formula; case; theory; remark; net atomic charge on Kr (Bader) [e]; largest shift in position of a host atom [Å]; strain energy of the glass network [eV]
amorphous Sc2O3; one Kr atom, at one cell's bottleneck, in a ring of 5 Sc and 5 O atoms, centred 1.29 Å from the nearest atom of the undisturbed glass, closest contact Kr to O 2.54 Å, at the transition state; r2SCAN+rVV10; "a learned potential made the glass; bonds of the glass change; a lower path may be missing"; -0.02; 1.58; 3.94